When an O dangling bond (backed by one Si) near the interface of SiO2 on 3C-SiC(001) (3.6 Å into the amorphous SiO2 from interface 1) is calculated with HISS (remark: one site in one model; its depth differs with its charge; the same calculation in HSE06 missed its lab check), the transition level above valence band of 3C-SiC (0/-1) is 1.78 eV.